First-principles data

Si₀.₅Ge₀.₅(100)-(2×1):H surface (one H per dimer atom), reaction Si-H* + AlMe3 → Si-AlMe2* + CH4 (ligand exchange on a hydrogen-ended surface), periodic surface cell, 1.22 nm²
functional: RPBE//r2SCAN+rVV10
remark: not checked against measurements; one random arrangement of the alloy
energy of adsorption before reaction, with negative values for bound states: 0.24 eV
reaction energy from separated reactants to separated products: -0.44 eV
ΔE_rxn from the separated reactants to the adsorbed products, prior to desorption: -0.23 eV
desorption energy E_des (gaseous product): -0.22 eV

α-Al₂O₃ (0001), clean surface, ligand transfer O* + SO2Cl2 → O-SO2Cl* + Cl*, which hands Cl to a top Al atom (originally bonded to 3 O), 1.37 nm^2 surface supercell
functional: r2SCAN+rVV10
remark: not checked against measurements
energy of adsorption before the reaction step (negative if bound): -1.14 eV
energy of reaction, separated reactants to product: -2.67 eV

α-cristobalite SiO₂(101) surface with a single-silanol density of 4.9 nm⁻², reaction O-Ru(EtCp)* + N2H4 → O-Ru(NHNH2)* + EtCpH (co-reactant's ligand exchange; following O-H* + Ru(EtCp)(dmpd) → O-Ru(EtCp)* + Hdmpd; the grafted Ru is bonded to one O and one OH of the surface; dmpd = 2,4-dimethylpentadienyl), periodic surface cell, 1.63 nm²
functional: rev-vdW-DF2//r2SCAN+rVV10
remark: not checked against measurements; the reference surface relaxed to a lower form
energy of adsorption before reaction, with negative values for bound states: -1.47 eV
reaction energy from separated reactants to separated products: 2.39 eV
best-site reaction energy including product desorption, from separated reactants to separated products (best of the sites found): 2.14 eV
ΔE_rxn from the separated reactants to the adsorbed products, prior to desorption: -0.39 eV
desorption energy E_des (gaseous product): 2.78 eV

otherwise H-terminated Si(001)-(2×1), reaction PH3(g) → PH2* + H* (dissociative adsorption) at neighbouring atoms of two dimers in one row (bare Si and bare Si), periodic surface cell, 2.36 nm²
functional: rev-vdW-DF2//r2SCAN+rVV10
remark: not checked against measurements
energy of adsorption before reaction, with negative values for bound states: -1.06 eV
product energy referenced to the separated reactants: -2.55 eV

hydroxylated wurtzite ZnO(0001), with 5.6 bridging OH per nm², reaction O-H* + InEt3 → O-InEt2* + C2H6 (first ligand exchange), 1.08 nm² cell
functional: r2SCAN+rVV10
remark: not checked against measurements; the polar slab has an unscreened field
energy of adsorption before reaction, with negative values for bound states: -1.91 eV
reaction energy from separated reactants to separated products: -2.17 eV
best-site reaction energy including product desorption, from separated reactants to separated products (best of the sites found): -2.45 eV
ΔE_rxn from the separated reactants to the adsorbed products, prior to desorption: -2.59 eV
desorption energy E_des (gaseous product): 0.42 eV

4H-SiC(0001) slab with one OH adsorbed on each top-layer Si atom, etch step (*C)3Si(OH) + H2O(g) → (*C)2Si(OH)2 + *CH (H2O breaking the Si-C back bond), supercell cross-section 0.98 nm²
functional: r2SCAN+rVV10
remark: not checked against measurements; on the hexagonally stacked one of this polytype's two terraces
energy change on adsorption of the intact reactant (negative if bound): -0.49 eV
relative energy of the product (separated reactants = 0): 1.80 eV
ΔEr for the best of the sites examined (separated reactants to product): 1.67 eV

otherwise H-covered Ge(001)-2×1, reaction H2Se(g) → SeH* + H* (dissociative adsorption) at the two atoms of one dimer (bare Ge and bare Ge), 2.56 nm² cell
functional: rev-vdW-DF2//r2SCAN+rVV10
remark: not checked against measurements
energy of adsorption before reaction, with negative values for bound states: -0.65 eV
product energy referenced to the separated reactants: -1.69 eV

otherwise clean (101̄0)-oriented Al₀.₂₅Ga₀.₇₅N surface, reaction NH3(g) + CH3* → NH2* + CH4(g) (exchange with a surface group; the molecule's H atom bonds to the surface group's C atom, and the rest of the molecule stays on the surface) at a surface Ga atom, H* on an N next to the site, 1.29 nm² cell
functional: ωB97M-V//r2SCAN+rVV10
remark: not checked against measurements; one random arrangement of the alloy
energy of adsorption before reaction, with negative values for bound states: -1.67 eV
reaction energy from separated reactants to separated products: -0.43 eV
ΔE_rxn from the separated reactants to the adsorbed products, prior to desorption: -0.74 eV
desorption energy E_des (gaseous product): 0.31 eV